r2SCAN+rVV10 predicts that a (0001)-oriented surface of CaLa₄O₂N₃ [R3̄m] has a work function Φ of 2.97 eV. r2SCAN+rVV10 predicts that La₄Ir₉Si₂ [P3̄m1] has a density ρ of 14.39 g/cm^3, an E_hull (compound itself excluded from the hull) of 26 meV/atom, an atomisation energy per atom of 7.18 eV/atom and an electronic DOS g(EF) of 0.65 per eV per atom. r2SCAN+rVV10 gives Ta₃S₄ [P3m1] a layer exfoliation energy of 26.2 meV/Å^2 and an E_exf (no vdW term) of 1 meV/Å^2. r2SCAN+U predicts that V13O33 [Cm] has a formation energy from the elements of -2.21 eV/atom. DFT (r2SCAN) predicts that Fe₃Co₄Al [P4/mmm] has a maximum atomic magnetic moment μ_max of 3.07 μ_B, a μ0M of 1.90 T, an abs(P(EF)) of 74 % and an E(lowest non-FM order) − E(FM) of 250 meV per magnetic atom. r2SCAN+U with 4 eV on Fe gives a (1 0 0)-oriented surface of MgFe₅O₉ [P2₁/c] (on: anion, u: Fe 4) an anion-site hydrogen adsorption energy ΔE_ads of -2.64 eV. DFT (r2SCAN) predicts that LaNi₂Ga [Pmma] has a mean atomic volume of 17.7 Å^3/atom. the study of a defect (r2SCAN, along one configuration coordinate) gives the Li_Zn defect in Mg₃ZnS₄ [Pmn2₁] a defect emission linewidth (FWHM) at T = 300 K of 0.49 eV and a defect Huang-Rhys factor S of 21.4. hybrid DFT (HSE06) gives Ca₄NiHf₃O₁₂ [P1̄] a calculated smallest direct band-gap energy Eg,dir of 2.30 eV. DFT (r2SCAN) gives the v_Ni× defect in NiPt₅ [Cmmm] a net moment change per monovacancy (ΔM_vac) of -2.12 μ_B. DFT (r2SCAN) predicts that a (1 1 6)-oriented surface of TmZrGa₄ [I4̄m2] (remark: perhaps lowered by a distortion) has a γ_surf of 1.19 J/m². r2SCAN+rVV10 predicts that Li₄Cd₂As₂S [P3̄m1] has a magnetic moment of 0.00 μB/atom. DFT (r2SCAN) gives V₄Pt₂C₃ [P3̄m1] a mean atomic volume of 10.9 Å^3/atom. DFT (r2SCAN) gives the (100) surface of Sr8CrSn7O24 [P-1] a γ_surf of 1.28 J/m². DFT (r2SCAN) gives a (112̄1)-oriented surface of LaPd₅ [P6/mmm] a work function Φ of 4.30 eV. DFT (r2SCAN) predicts that VNi₂Bi [P4/nmm] has a mean atomic volume of 16.7 Å^3/atom. DFT (r2SCAN) predicts that BaSc₃InN₂ [P4/nmm] has a density ρ of 4.89 g/cm^3, an E_hull (compound itself excluded from the hull) of 177 meV/atom, an atomisation energy per atom of 5.03 eV/atom and an electronic DOS g(EF) of 0.24 per eV per atom. DFT (r2SCAN) predicts that a (2 1 3)-oriented surface of Co₅SiB₂ [I4/mcm] has a γ_surf of 2.37 J/m². hybrid DFT (HSE06) gives Cs4Sn(SH)3(SeH)3 [R3c] a magnetic moment of 0.00 μB/atom. DFT (r2SCAN) predicts that SrPd₅Pt₃TlSi₈ [P1] has an electronic DOS g(EF) of 0.147 per eV per atom. DFT (r2SCAN) predicts that a (1 1 1)-oriented surface of ZrAlSi [Cmcm] has a work function Φ of 4.06 eV. band alignment (HSE06, as a correction to r2SCAN+rVV10) predicts that a (1 1 0)-oriented surface of SrCdGeS₄ [Ama2] (against: water) has an energy difference EC − E(H⁺/H₂) at pH 7 (HSE06, vacuum scale) of 0.52 eV, an OER driving force of photogenerated holes at pH 7 from HSE06 of 1.60 eV and a lesser of the H₂ and O₂ evolution margins in neutral water at the lowest-energy facet with the HSE06 hybrid functional of 0.52 eV. r2SCAN+U gives a (0 0 1)-oriented surface of NiV₂O₆ [C2/m] an ionisation energy of 7.10 eV. r2SCAN+rVV10 predicts that NbIrPt₆B [P4/mcc] has a formation energy from the elements of -0.17 eV/atom. DFT (r2SCAN) predicts that a (0001)-oriented surface of TiTa₂C₂ [R3̄m] has a work function Φ of 5.03 eV. r2SCAN+rVV10 predicts that Gd3Al4Si2O4N7 [P4bm] has a density ρ of 5.35 g/cm^3, an E_hull (compound itself excluded from the hull) of 133 meV/atom and an atomisation energy per atom of 6.31 eV/atom. DFT (r2SCAN) predicts that a (0 0 1)-oriented surface of Ca₈Ti₇TcO₂₄ [P1̄] has a γ_surf of 1.29 J/m². DFT (r2SCAN) predicts that Sr₈GeSi₇P₁₆ [I4̄] has a density ρ of 3.29 g/cm^3, an E_hull (compound itself excluded from the hull) of 21 meV/atom and an atomisation energy per atom of 4.09 eV/atom. r2SCAN+rVV10 gives CsRb₅Mg₅Br₂Cl₁₄ [I4mm] a calculated electronic band gap of 5.12 eV. DFT (r2SCAN) predicts that Li₃₁MnO₈SeCl₁₅ [Cm] has a density ρ of 2.23 g/cm^3, an E_hull (compound itself excluded from the hull) of 31 meV/atom and an atomisation energy per atom of 3.70 eV/atom. r2SCAN+U gives the (110) surface of NbV7F16 [Immm] a γ_surf of 0.92 J/m². As measured, Mg (P63/mmc) has a mean surface energy of 0.79 J/m². r2SCAN+rVV10 predicts that a (0001)-oriented surface of hcp Mg [P6₃/mmc] has a γ_surf of 0.69 J/m².